1. CaPdO₃ in Cmcm: MS2 ΔHf -1.7 eV atom⁻¹
2. LiH₂AsOF₆ in Imma, neutral fluorine vacancy (V_F) (site 1 of 2), supercell of 44 atoms: OFR2 calculated largest gap near EF 1.886 eV, calculated HOMO-LUMO gap 1.220 eV
3. Ga-III, (1 1 0) face, slab thickness = 10.0 Å: HSE (remark: doubtful) mean density of states in a window of roughly ±0.2 eV centred on EF 0.438 states/eV per atom
4. Mo₂Zn₉Al₃ in P-3m1, neutral aluminum-on-zinc antisite (Al_Zn) (next to 2 Al, 2 Mo and 6 Zn), relative to the pure elements, supercell of 42 atoms: GGA-PBEsol defect formation energy -0.1 eV
5. NbCo₃Ni₃Al in Amm2, neutral cobalt vacancy (V_Co) (site 2 of 2), supercell of 32 atoms: r²SCAN mean density of states in a window of roughly ±0.4 eV centred on EF 0.750 states/eV per atom, spin polarization P close to the Fermi level -43.12 %, total spin magnetic moment of the cell 13.32 μ_B, max. atomic spin moment ms 1.342 μ_B
6. Hf₂CN in R3m, silicon on the carbon site (Si_C), 1 of 7 replaced: r2SCAN+D3(BJ)-ATM substitutional energy 2.3 eV
7. U₂RuC₂ in I4/mmm: GGA-PBEsol length of lattice vector a 3.397 Å, c lattice constant 12.31 Å, ρ 14.05 g/cm³, average nearest-neighbour interatomic distance 2.181 Å, shortest interatomic distance 2.128 Å [measured: c = 12.57 Å (filled MoSi2 type)]
8. FePdPt₃ in Cm: HSE calculated band-gap energy 0.0 eV
9. Ti₅Ge in C2/m, tantalum on the titanium site (Ta_Ti) (site 1 of 3), 1 of 30 replaced: GGA-PBEsol mean density of states in a window of roughly ±0.4 eV centred on EF 1.274 states/eV per atom
10. Ta₂SnO₆ in C2/m: r2SCAN+rVV10 (remark: doubtful: it includes the strain energy of another functional's geometry) ΔHf -2.7 eV atom⁻¹
11. CrTiSiN in R3m: HISS calculated band-gap energy 0.0 eV
12. Ca₄IrO₆ in R-3c, magnesium on the calcium site (Mg_Ca) (6-fold site), 1 of 16 replaced: GGA-PBEsol total spin magnetic moment of the cell 3.986 μ_B, max. atomic spin moment ms 0.576 μ_B
13. D022 VAl₃, chromium on the vanadium site (Cr_V), 11.1% Cr doping: GGA-PBEsol mean density of states in a window of roughly ±0.4 eV centred on EF 0.316 states/eV per atom, spin polarization P close to the Fermi level 10.57 %, total spin magnetic moment of the cell 0.536 μ_B, max. atomic spin moment ms 0.715 μ_B
14. In4GaTe4Se in Imm2: GGA-PBEsol (remark: without LO-TO splitting) highest Γ-point phonon frequency 134 1/cm
15. AgMnSe2 in P-3m1: HSE12 calculated band-gap energy 0.0 eV
16. Ca₄PBr₅ in C2/m, (0 1 0) face, slab thickness = 4.2 Å: MACE-MPA-0 (machine-learned potential) surface energy 0.3 J m-2
17. cubic Hf₃N₄ in I-43d, neutral hydrogen interstitial (Hᵢ), N-rich environment, 28 atoms per supercell: SCAN (remark: doubtful: it includes the strain energy of another functional's geometry) defect formation energy 2.4 eV
18. NbMoRuC in P-6m2, Zr substituting for Nb, 1 in 8: r2SCAN+SOC (remark: doubtful: it includes the strain energy of another functional's geometry) substitutional energy -0.3 eV
19. L21 MnCu₂Al, (1 1 0) face, slab thickness = 6.2 Å: DFT-LDA (remark: doubtful) spin polarization P close to the Fermi level -21.46 %
20. CaLa₂Zn in Immm, (0 0 1) face, slab thickness = 6.1 Å: N12 (remark: doubtful) mean density of states in a window of roughly ±0.2 eV centred on EF 2.183 states/eV per atom
21. Ba₂AuO₂I in R-3m: BEEF-vdW elastic constant C33 58.45 GPa, elastic constant C44 11.03 GPa, polycrystalline Poisson's ratio ν (Hill average) 0.333, polycrystalline longitudinal elastic wave velocity vl 3.016 km s⁻¹, transverse acoustic velocity vT in polycrystalline form 1.510 km s⁻¹, θD from elastic constants 162.1 K
22. Mg4Pt2GaGe in P-6m2, (11-20) surface, 6.5 Å film: GGA-PBEsol mean density of states in a window of roughly ±0.2 eV centred on EF 0.422 states/eV per atom
23. LaRhPdP2 in P4/nmm, (100) surface, 4.2 Å film: rVV10 mean density of states in a window of roughly ±0.2 eV centred on EF 0.879 states/eV per atom
24. Mg₃LaRh₈ in Cm, neutral magnesium-on-rhodium antisite (Mg_Rh) (site 4 of 4), supercell of 36 atoms: r²SCAN displacement d_max of the most displaced host atom 0.112 Å
25. SnGe₂Te₃ in P3m1, neutral oxygen interstitial (Oᵢ), relative to the pure elements, supercell of 24 atoms: mBEEF (remark: doubtful: it includes the strain energy of another functional's geometry) defect formation energy -0.8 eV
26. In2Ga2P3Sb in Pm, As substituting for Sb, 1 in 4: r²SCAN substitutional energy -1.0 eV
27. SrPdAuAs₂, slab model of the (100) surface, film thickness ~9 Å, plane indexed on the ordered lattice, Ag replacing the outermost Au atoms: HSE calculated band-gap energy 0.0 eV
28. BaAuGa in P213, (001) surface, 10.4 Å film: r2SCAN+SOC (remark: doubtful: it includes the strain energy of another functional's geometry) surface energy 0.8 J m-2
29. LiCdPSe₄ in I-4, (1 0 0) face, slab thickness = 9.3 Å: r2SCAN+D3(BJ) surface energy 0.4 J m-2
30. MgSc2SnO6, (10-10) film, about 9 Å thick (on the ordered crystal's own axes), with In for the outermost Sc: HSE calculated band-gap energy 2.1 eV
31. ScCoGa₃ in Pm-3m, lithium on the gallium site (Li_Ga) (14-fold site), 1 of 18 replaced: r2SCAN+SOC substitutional energy -0.3 eV
32. Rb₃OI in P6₃/mmc, neutral iodine vacancy (V_I), supercell of 30 atoms: LAK (remark: doubtful: the run may have ended in a false, metastable or unconverged electronic or spin state) total spin magnetic moment of the cell 0.000 μ_B, max. atomic spin moment ms 0.000 μ_B